DFT results

[r2SCAN+rVV10] PdTiZr(3 1 1) surface [Amm2]: surface energy per unit area = 2.06 J m-2
[r²SCAN] M-Ta3LiO8(2 2 -1) surface: surface energy per unit area = 1.02 J m-2
[r²SCAN] Ba2GeP2 [P21/c], (001) surface: surface energy per unit area = 0.54 J m-2
[r²SCAN] Zr4ZnSi [P4/mcc], (211) surface: surface energy per unit area = 1.83 J m-2
[r2SCAN+rVV10] NiZr2As2(10-12) surface [P6_3/mmc], no spin: surface energy per unit area = 1.73 J m-2
[r²SCAN] cobalt tellurite(1 1 0) surface [Pnma]: surface energy per unit area = 0.51 J m-2
[r²SCAN] MnW2B2(1 0 0) surface [P4/mbm]: surface energy per unit area = 3.27 J m-2
[r²SCAN] BaAsF10B(0 1 1) surface [Pnma]: surface energy per unit area = 0.28 J m-2
[r²SCAN] Ga2Mn5Si(0 0 1) surface [Cmcm]: surface energy per unit area = 1.44 J m-2
[r2SCAN+rVV10] ZnAg2GeTeS3(1 1 0) surface [Cm]: surface energy per unit area = 0.51 J m-2
[r²SCAN] Ba3Al2P4 [Pnma], (110) surface: surface energy per unit area = 0.61 J m-2
[r²SCAN] Ga16AsN15(4 1 1) surface [Im-3m] (remark: perhaps lowered by a distortion): surface energy per unit area = 0.57 J m-2
[r2SCAN+rVV10] tetragonal barium tetrafluorostannate(0 0 1) surface: surface energy per unit area = 0.16 J m-2
[r²SCAN] TiTa3Si2 [Fmm2], (131) surface: surface energy per unit area = 2.63 J m-2
[r2SCAN+U] V3CaO8(1 0 -1) surface [C2/m] (remark: perhaps lowered by a distortion): surface energy per unit area = 0.53 J m-2
[r²SCAN] Al3Gd2(1 1 0) surface [Fdd2]: surface energy per unit area = 1.24 J m-2
[r²SCAN] WScN3(10-14) surface [R3c] (remark: may be polar): surface energy per unit area = 2.31 J m-2
[r2SCAN+rVV10] VK3Se4(1 0 1) surface [I-42m] (remark: perhaps lowered by a distortion): surface energy per unit area = 0.16 J m-2
[r²SCAN] BaPd3Bi2 [C2/m], (11-3) surface: surface energy per unit area = 0.71 J m-2
[r²SCAN] SrCs4H6(11-20) surface [R-3c]: surface energy per unit area = 0.16 J m-2
[r2SCAN+rVV10] C6Te2F12 [P21/c], (011) surface: surface energy per unit area = 0.10 J m-2
[r²SCAN] Mn5Fe3 [Cmmm], (111) surface: surface energy per unit area = 2.19 J m-2
[r2SCAN+rVV10] Bi3OTe3(12-32) surface [P6_3/m]: surface energy per unit area = 0.38 J m-2
[r²SCAN] Ti5HfC3(1 1 -1) surface [C2/m]: surface energy per unit area = 2.65 J m-2
[r²SCAN] AgNiY(1 3 0) surface [Cmcm], no spin: surface energy per unit area = 1.13 J m-2
[r²SCAN] Cu31Ba16TlO32(1 0 -1) surface [C2/m] (remark: may be polar): surface energy per unit area = 0.64 J m-2
[r²SCAN] SrLi2GeS4(1 0 0) surface [I-42m]: surface energy per unit area = 0.50 J m-2
[r²SCAN] L12 Pt3Zr(1 1 1) surface [Pm-3m]: surface energy per unit area = 1.84 J m-2
[r²SCAN] Co7Fe3(1 1 0) surface [P4/mmm]: surface energy per unit area = 2.58 J m-2
[r2SCAN+rVV10] Al8In3CuSb12(3 2 -3) surface [P1]: surface energy per unit area = 0.69 J m-2
[r²SCAN] Hf6PtAl2 [P-62m], (11-20) surface: surface energy per unit area = 2.12 J m-2
[r²SCAN] TaNbO4 [I41/a], (110) surface: surface energy per unit area = 1.30 J m-2